Compound; Symmetry; Method; Shear modulus G [GPa]; Young's modulus [GPa]
Bi24MoSb7Te48; #8; r²SCAN+rVV10; 7; 20